Calculated properties

| crystal | symmetry | case | functional | remark | result |
|---|---|---|---|---|---|
| Ta8CuRuRh2 | I4/mmm | - | LDA | - | E_f -0.11 eV atom⁻¹ |
| YScIn2N4 | P4/mmm | +2.4% biaxial strain in the (001) plane | HSE06 | - | computed min. direct gap 0.925 eV; strain energy 14.53 meV/atom; half-trace of the in-plane stress tensor (compression negative) 7.121 GPa |
| Ga₂AlNAs₂ | Cm | - | PET-OMat-S (machine-learned potential) | - | atomic volume 18.8 A^3/atom |
| TeSeO₆ | Pnn2 | - | AK13 | - | electron effective mass m* 0.64 m0 |
| BiGaO3 | Pcca | +0.75% biaxial strain in the (010) plane | PBEsol | - | strain energy 0.562 meV/atom; half-trace of the in-plane stress tensor (compression negative) 0.857 GPa |
| iron(II) oxide | P4₂/mmc | - | MS-B86bl | not the ground state | magnetic moment per atom 0.95 μB/atom |
| YInSc₂Te₂ | P4mm | -0.8% biaxial strain parallel to (001) | PBEsol | - | lowest Γ-point phonon frequency excluding acoustic modes (imaginary reported as negative) 40.59 cm⁻¹ |
| Pd2Cu | I4/mmm | - | MS2 | - | computed band gap 0.00 eV |
| Ru₃CuAl₂ | P3m1 | - | r2SCAN | - | atomic volume 13.7 A^3/atom |
| InAl₂PAs₂ | P3m1 | [0001] axis strained by +2%, remaining dimensions unchanged | r2SCAN | - | mean nearest-neighbor separation 2.466 Å; smallest first-neighbour distance of indium 2.579 Å; distance from indium to the furthest atom in its first coordination sphere 2.668 Å |
| GaAlB2P4 | Amm2 | - | PBEsol | - | lowest Γ-point phonon frequency excluding acoustic modes (imaginary reported as negative) 101.1 cm⁻¹ |
| MgLu2GeO6 | R3 | -2.4% biaxial strain in the (0001) plane | PBEsol | - | strain energy 15.56 meV/atom; half-trace of the in-plane stress tensor (compression negative) -9.544 GPa |
| Mo₄Si₂CN | P3̄m1 | - | HSE06 | - | computed band gap 0.00 eV |
| Ti2WIn | P4/mmm | +3% uniaxial strain along [110] | PBEsol | - | atomic volume 17.2 A^3/atom |
| Na₂ZnGeSe₄ | Pc | - | PBEsol | - | total (electronic + ionic) dielectric constant 11.0 |
| SrZrP₂O₈ | P3̄m1 | - | r²SCANh+SOC | - | atomic volume 14.0 A^3/atom |